DFT results

Within rev-vdW-DF2//r2SCAN+rVV10, (cyclopentadienyl)tris(dimethylamido)hafnium adsorbed on a full inhibitor layer of ethanol (bound by EtOH → C2H5O* + ½ H2; 6.7 per nm²), less one molecule per cell, on clean W(110) (1.48 nm² surface unit cell) (remark: not checked against measurements; its electronic state is in doubt; the reference layer relaxed to a lower form) is found to have an energy change on adsorption of the intact molecule (negative if bound) of -0.69 eV.
A defect pair of Be on the Ga site and an interstitial H atom in β-gallia (C2/m, #12) (charge 0, at a 4-fold site of Ga, Cs symmetry, local vibrational mode: the highest of 3, mainly a stretch of O-H) was studied in HSE06 at r2SCAN's lattice, where its ω_harm equals 3750 cm-1.
Within HSE06 on r2SCAN geometries, an O vacancy (charge +1; the missing O was bonded to 2 In, 1 Ga and 1 Zn; nearest metals In at 1.8 Å, In at 2.1 Å, Ga at 2.1 Å, Zn at 2.7 Å and In at 3.1 Å) in amorphous InGaZnO4 (a-InGaZnO4) (remark: not checked against measurements; a learned potential made the glass) is found to have an rms width of the whole ESR spectrum from In, Ga and H hyperfine coupling of 299.8 mT, a second-moment width √M_2 of the full In, Ga and H ESR hyperfine envelope omitting the nucleus with the largest share of M_2 of 133.6 mT and a spin-density participation ratio normalised to a cell of about 170 atoms of 0.051.
Cu substituting for Al at the Σ3 (111)[1-10] symmetric tilt grain boundary in NiAl with the CsCl structure (one solute per 0.57 nm² of boundary area) was studied in RPBE (remark: not checked against measurements), where its segregation energy at the most stable site, relative to a substitutional site in bulk NiAl (negative = favorable segregation) equals 0.02 eV.
Within r2SCAN+rVV10, an AbC AbC-stacked parallel SnS2-on-ZrS2 heterobilayer (atomic planes listed from the bottom, A/B/C for anions, layers strained to share one in-plane unit cell) (remark: not checked against measurements) is found to have a computed energy gap of 1.43 eV.
Within ωB97M-V//ωB97X-D3(BJ), the reaction Ag(CO)(g) + e⁻ → Ag⁻(g) + CO(g) (remark: not checked against measurements) is found to have a thermodynamic threshold energy at 0 K of -1.06 eV.
Within DFT-PBEsol, GaAs (F-43m) (in shear on (110) along [1-10], other stresses relaxed) is found to have a true stress in shear at 1.4% strain of 0.42 GPa, a true stress in shear at 3.5% strain of 1.05 GPa, a true stress in shear at 7% strain of 2.06 GPa, a true stress in shear at 10.5% strain of 3.00 GPa, a true stress in shear at 14% strain of 3.84 GPa and a true stress in shear at 17.5% strain of 4.58 GPa.
Within DFT-r2SCAN, H in fcc Rh (at the Σ3 (112)[1-10] STGB) (interstitial impurity, 5.65 impurity atoms per nm²) is found to have a minimum H-Rh internuclear distance of 1.83 angstrom, a Bader charge on the hydrogen solute of -0.13 e and an expansion normal to the boundary relative to the clean boundary of 0.10 angstrom.
Within rev-vdW-DF2, Ir(hfac)(CO) adsorbed on Ir(211) (hfac: hexafluoroacetylacetonate) is found to have a total net Bader charge summed over the adsorbate atoms of -0.75 e, a work function change upon adsorption at one adsorbate per 1.82 nm² of 0.41 eV and a top harmonic vibrational frequency of the adsorbed species of 3050 cm-1.
Co(CO)3(NO) on the (101) face of low-cristobalite SiO2 bearing 4.9 single silanol groups per nm² (molecular adsorption, coverage 0.61 nm⁻²) was studied in r2SCAN+rVV10 (remark: this method missed its lab check), where its E_ads (negative for stable adsorption) equals -0.53 eV.
An O atom (bonded to 2 In and 1 Ga; 3.17 Å from the defect) at interstitial H (charge +1; as a hydroxyl; nearest metals Zn at 2.4 Å, Zn at 2.6 Å, In at 2.7 Å, In at 2.7 Å and In at 2.8 Å) in amorphous In-Ga-Zn oxide (In:Ga:Zn = 2:2:1) was studied in DFT-r2SCAN (remark: not checked against measurements; a learned potential made the glass; without the cell's charged background, about 0.2 eV higher per unit of positive charge; with the core hole its sign may differ), where its O 1s BE shift (initial state only) vs. mean O BE of the defect-free film equals -0.21 eV and its initial-state oxygen 1s core-electron binding energy minus that of the same atom without the defect equals 0.07 eV.
Within optB88-vdW on rev-vdW-DF2 geometries, an ordered monolayer of the alkyne C12H5F17 (Si-H* + R-C≡CH → Si-CH=CHR*, R = 1H,1H,2H,2H-perfluorodecyl) on H-terminated Si(111) (one H per surface Si atom) (3.13 × 10¹⁴ molecules/cm², 2 per cell) (remark: this kind of calculation missed its lab check; such changes were mostly too negative) is found to have a ΔWF upon coating (vacuum-level offset, band bending not included) of 0.96 eV.
polar orthorhombic (Pca21) ZrO2 with Y on 6.25% of the cation sites and Ta on 6.25% of the cation sites ((001) film at -2% biaxial strain, one quasi-random Zr28Y2Ta2O64 cell, uniform polarization reversal through the tetragonal structure) was studied in DFT-PBEsol (remark: the same calculation in r2SCAN+rVV10 missed its lab check; real films switch at far lower fields), where its intrinsic coercive field from max. dE/dP along the path, forward switching equals 9.9 MV/cm and its intrinsic E_c from the steepest slope of the path (backward) equals 9.9 MV/cm.
Within DFT-r2SCAN, an O atom (bonded to 1 Ga and 2 Zn; to 1 Ga and 3 Zn without the defect; 3.80 Å from the defect) at interstitial H (charge +1; as a hydroxyl; nearest metals Zn at 2.3 Å, Zn at 2.6 Å, Zn at 2.6 Å, In at 2.7 Å and In at 2.8 Å) in amorphous oxide with a metal composition of In:Ga:Zn = 1:1:2 (remark: such values missed their lab check; a learned potential made the glass) is found to have an oxygen-17 quadrupolar coupling C_Q of -4.63 MHz and an EFG asymmetry parameter η of 0.89.
the reaction SiHOC(CH3)(CHC(CH3)(O))* → acac* + SiH* on Ru(10-15) (acac: acetylacetonate) was studied in harmonic transition-state theory on r2SCAN+rVV10//rev-vdW-DF2 (remark: the same calculation in rev-vdW-DF2 missed its lab check on barriers; the saddle has no imaginary mode on a rigid slab; a lower path, on which other bonds change too, may exist; the barrier may be far too high, as the path may not begin at the reactant's lowest pose; the saddle is mainly another motion than the bond's breaking), where its log10 of the reverse rate constant in s⁻¹ at 300 °C, per site at unit coverages equals -4.4.
A defect pair of N on the O site and an interstitial H atom in monoclinic hafnium dioxide (P21/c, #14) (charge-state-specific ground-state geometry) was studied in DFT-r2SCAN (remark: not checked against measurements), where its E(2+/0) - E_VBM equals 0.75 eV, its rate of change with pressure of E_T − E_V for the (+2/0) level equals -5 meV/GPa and its pressure dependence of the (+2/0) level depth below E_C, d(E_C − E_T)/dP equals 11 meV/GPa.
Within RPBE, a defect pair of a Co substitutional and a Nb vacancy in Nb (niobium metal) (Im-3m, #229) (in the lowest-energy configuration along its migration path) (remark: the same calculation in PBEsol missed its lab check) is found to have a P_min, lowest principal value of the elastic dipole tensor P_ij (P > 0 for expansion) of -17.1 eV, a P_2, elastic dipole tensor eigenvalue with P_1 ≤ P_2 ≤ P_3 (positive for expansion) of -17.1 eV and an elastic dipole tensor, max. principal value (> 0 for expansion) of -15.4 eV.
a parallel bilayer of HfS2 on H-MoTe2 in AbA BcA stacking (sites lettered from the bottom, anions in capitals, strained to a common lattice) was studied in rev-vdW-DF2 with spin-orbit coupling (remark: not checked against measurements; rough, as the gap is nearly or fully closed), where its valence band edge E_v(K) relative to the vacuum above the top surface equals -5.350 eV, its VBM weight on layer 1 from the bottom equals 100 %, its VBM weight on layer 2 from the bottom equals 0.00 %, its conduction band minimum at M relative to the top vacuum level equals -5.432 eV, its layer 1 character of the conduction-band minimum (bottom layer = 1) equals 2 % and its layer 2 character of the conduction-band minimum (bottom layer = 1) equals 98 %.
An O atom (bonded to 3 Ga at 1.83 to 1.96 Å) in amorphous oxide with a metal composition of In:Ga:Zn = 1:3:2 (non-defective cell, melt-quench realization 1) was studied in r2SCAN with semicore states (remark: such values missed their lab check; a learned potential made the glass), where its oxygen-17 quadrupolar coupling C_Q equals 4.42 MHz.
Within ωB97M-V//r2SCAN+rVV10, the reaction [C6H6N]* + Ru(tmm)(CO)3 → [C6H6N]Ru(tmm)(CO)2* + CO (Ru(tmm)(CO)3 = tricarbonyl(trimethylenemethane)ruthenium) at a full inhibitor layer of aniline (bound by aniline + OH* → C6H6N* + H2O; 4.5 per nm²), less one molecule per cell, on a-Al2O3 with a surface OH coverage of 7.2 per nm² (1.11 nm² surface unit cell) (remark: not checked against measurements; one patch of a glass that a learned potential made; the slab has a lower form) is found to have a ΔE_rxn (separated reactants → adsorbed products) of 0.51 eV and an E(separated products) − E(separated reactants) of 0.67 eV.
Within scalar-relativistic LDA, an isolated pair of neutral Mn and In atoms (lowest electronic state found, relative to the separate atoms) (remark: not checked against measurements) is found to have an interaction energy at a separation of 2.2 Å of -0.705 eV, an interaction energy at a separation of 2.4 Å of -1.393 eV and an interaction energy at a separation of 2.6 Å of -1.606 eV.
the polar Pca2₁ phase of Hf0.5Zr0.5O2 with 6.25 cat.% Gd and compensating vacancies on 1.56% of O sites (ε_xx = ε_yy = -2% referred to the polar phase's (111) plane, this phase's own lowest-energy orientation, one SQS realization, Hf15Zr15Gd2O63) was studied in DFT-r2SCAN (remark: not checked against measurements), where its smallest pseudocubic lattice constant equals 5.050 angstrom, its b_pc (a_pc ≤ b_pc ≤ c_pc) equals 5.081 angstrom and its max(a_pc, b_pc, c_pc) equals 5.233 angstrom.
An inhibitor layer of (dimethylamino)trimethylsilane (bound by SiMe3(NMe2) → SiC5H14N* + ½ H2) on clean Cu(111) (1.48 nm² surface unit cell) was studied in RPBE//r2SCAN+rVV10 (remark: r2SCAN+rVV10 missed its lab check on layers' densities and losses; the full layer is unfavourable at 200 °C and 100 Pa; the full layer's count is a toss-up; this layer may not form), where its stepwise reaction energy per added molecule for a coverage increase from 2 to 2.7 molecules/nm² equals 2.04 eV and its stepwise reaction energy per added molecule for a coverage increase from 2.7 to 3.4 molecules/nm² equals 3.91 eV.
Within transition-state theory on optB88-vdW//r2SCAN+rVV10, MoCl5 adsorbed on a full inhibitor layer of bis(dimethylamino)dimethylsilane (bound by SiMe2(NMe2)2 → SiC6H17N2* + ½ H2; 2.0 per nm²), less one molecule per cell, on clean Mo(110) (1.54 nm² surface unit cell) (remark: not checked against measurements; its electronic state is in doubt; the inhibitors move aside, over an unknown barrier; with estimated vibrations) is found to have an Arrhenius activation energy for molecular desorption (400 °C) of 6.24 eV, a base-10 logarithm of the rate constant for desorption of the intact molecule in s⁻¹ at 250 °C of -42.1, a base-10 logarithm of the rate constant for desorption of the intact molecule in s⁻¹ at 400 °C of -28.6 and a base-10 logarithm of the rate constant for desorption of the intact molecule in s⁻¹ at 550 °C of -20.1.
The band of the N-H stretch of weakly hydrogen-bonded NH bonded to two Si (one mode per cell) at the reacting site after the step N-H* + MoF6 → N-MoF5* + HF on β-Si3N4(0001) with 6.0 NH2 and 6.0 NH per nm² (1.5 nm² cell) was studied in DFT-PBEsol (remark: such values missed their lab check in r2SCAN+rVV10; the product may have lower forms), where its harmonic vibrational wavenumber ν̃ equals 3336 cm-1.
the gas-phase reaction SnMe2F2 → SnMeF2 + Me was studied in a collision-limit estimate on PBE0-D3(BJ) (remark: not checked against measurements), where its log10 k_∞ (s⁻¹), upper bound, 200 °C equals -12.4, its log10 k_∞ (s⁻¹), upper bound, 300 °C equals -7.0 and its log10 k_∞ (s⁻¹), upper bound, 400 °C equals -3.2.
A Zn atom (bonded to 4 O at 1.89 to 2.09 Å) in amorphous oxide with a metal composition of In:Ga:Zn = 4:2:3 (non-defective cell, melt-quench realization 1) was studied in r2SCAN with semicore states (remark: such values missed their lab check; a learned potential made the glass), where its nuclear quadrupole coupling constant C_Q of ⁶⁷Zn equals -26.3 MHz.
Within ωB97M(2)//PBE0-D3(BJ), the gas-phase reaction IrCl(CO)2 → IrCl(CO) + CO (remark: not checked against measurements; spin-orbit coupling is treated only roughly) is found to have a bond strength as the dissociation enthalpy at T = 298 K of 268.9 kJ/mol.
An O atom (bonded to 3 Al at 1.74 to 1.92 Å; 3.1 Å from the defect's centre; 3.5 Å into the amorphous Al2O3 from the electrode's outer plane) at interstitial N (1.3 Å outside the electrode's outer plane) in a stack of amorphous Al2O3 capacitor with Mo(110) electrodes and 6.2 excess O atoms per nm² was studied in DFT-r2SCAN (remark: one small model of the interface; the stack has a lower, rebuilt form; includes a wider rearrangement of the stack), where its ground-state Bader charge of O equals -1.72 e and its core-hole-induced increase in on-site electron occupation for bands within about 1 eV of E_F equals 0.00.
The initial uptake of MoOCl4 after the inhibitor ethanol (100 Pa; a full layer wherever it stays) on bare (100) face of TiN vs. amorphous SiO2 with 4.1 OH per nm² (precursor gas at 10 Pa) was studied in transition-state theory on rev-vdW-DF2//r2SCAN+rVV10 (no better than guessing on published processes) (remark: this method missed its lab check on sticking probabilities; first steps on ideal surfaces, not a film's selectivity; one patch of a glass that a learned potential made; the limits are for a further step that takes 1 s or no time; the slab has a lower form; this approach missed its lab check on selectivity; uptake on TiN(100) is rough), where its log₁₀ of uptake rate on TiN(100) over SiO2 (lower limit, 250 °C) equals -6.4, its log₁₀ of uptake rate on TiN(100) over SiO2 (lower limit, 400 °C) equals -8.0, its upper limit of the common logarithm of the ratio of the uptake rate on the (100) surface of TiN to that on SiO2 at 250 °C equals 0.1 and its upper limit of the common logarithm of the ratio of the uptake rate on the (100) surface of TiN to that on SiO2 at 400 °C equals -0.1.
A Zn atom (neighbours O at 1.95, 1.98, 1.99 and 2.48 Å; H at 1.77 Å; nearest metal Zn at 2.89 Å; 1.77 Å from the defect) at interstitial H (charge -1; as H on metal; nearest metals Zn at 1.8 Å, In at 1.9 Å, Zn at 2.5 Å, In at 2.7 Å and Ga at 3.3 Å) in amorphous In-Ga-Zn oxide (In:Ga:Zn = 3:1:2) was studied in HSE06 on r2SCAN geometries (remark: such values missed their lab check; a learned potential made the glass; usually not the lowest form at this charge; includes a lasting rearrangement of the glass), where its nuclear quadrupole coupling constant C_Q of ⁶⁷Zn equals 17.4 MHz and its EFG asymmetry parameter η equals 0.78.
Within RPBE, a lone Ti adatom on the bare (010) face of NiSi (space group No. 62 in the Pnma setting, b shortest) (incl. any reaction with the surface) (remark: the same calculation in r2SCAN+rVV10 missed its lab check; may include a change of the surface itself; it reacts with the surface, and a lower structure may well be missing; the thin slab distorts; the surface is metastable, as it has a lower form) is found to have an adatom adsorption energy vs. free atom, sign chosen so that positive means bound of 5.32 eV.